Task: estimate the HSE06 result for a Ge vacancy near the interface of GeO2 on Ge(001) (7.9 Å into the Ge from interface 1, at a site bonded to 4 Ge) (remark: one site in one model; one charge is only metastable; a nearby site is lower; a lower state of another sort isn't counted; not converged with the cell's size; this method missed its lab check).
Answer: defect level for the vertical transition from charge -3 to -4, measured from the germanium valence band edge 1.09 eV, reorganisation energy released in charge state -4 after vertical charge transition from -3 0.15 eV, defect level for the vertical transition from charge -4 to -3, measured from the germanium valence band edge 0.86 eV, reorganisation energy released in charge state -3 after vertical charge transition from -4 0.09 eV and ΔQ (-3/-4) 2.6 amu^½ Å

Q: What does HSE06 give for a germanium monovacancy near the interface of Al2O3 with the (001) face of germanium (4-fold Ge-coordinated site in Ge, 7.6 Å away from interface 1, where the upper Ge(001) face meets Al2O3) (remark: one site in one model; one charge is only metastable; not converged with the cell's size; this method missed its lab check)?
A: The defect level for the vertical transition from charge 0 to -1, measured from the germanium valence band edge is 0.10 eV, the reorganisation energy released in charge state -1 after vertical charge transition from 0 is 0.11 eV, the defect level for the vertical transition from charge -1 to 0, measured from the germanium valence band edge is -0.12 eV, the reorganisation energy released in charge state 0 after vertical charge transition from -1 is 0.11 eV and the ΔQ (0/-1) is 3.1 amu^½ Å.

Q: What does HSE06 give for a germanium monovacancy near the interface of HfO2 with the (001) face of germanium (4-fold Ge-coordinated site in Ge, 7.5 Å away from interface 1, where the upper Ge(001) face meets HfO2) (remark: one site in one model; a nearby site is lower; a lower state of another sort isn't counted; not converged with the cell's size; this method missed its lab check; includes rebonding)?
A: The defect level for the vertical transition from charge 0 to -1, measured from the germanium valence band edge is 0.24 eV, the reorganisation energy released in charge state -1 after vertical charge transition from 0 is 0.04 eV, the defect level for the vertical transition from charge -1 to 0, measured from the germanium valence band edge is -0.04 eV, the reorganisation energy released in charge state 0 after vertical charge transition from -1 is 0.24 eV and the ΔQ (0/-1) is 16.8 amu^½ Å.

Q: What does HSE06 give for a Si vacancy near the interface of coherently strained Ge on Si(001) (d = 3.4 Å into Si from interface 1, 4 bonded Si neighbours) (remark: one site in one model; one charge is only metastable; a nearby site is lower; a lower state of another sort isn't counted; the defect moves or rebonds away from this site; this method missed its lab check; includes rebonding)?
A: The defect level for the vertical transition from charge -1 to -2, measured from the germanium valence band edge is 0.15 eV, the reorganisation energy released in charge state -2 after vertical charge transition from -1 is 0.27 eV, the defect level for the vertical transition from charge -2 to -1, measured from the germanium valence band edge is -0.23 eV, the reorganisation energy released in charge state -1 after vertical charge transition from -2 is 0.12 eV and the ΔQ (-1/-2) is 3.6 amu^½ Å.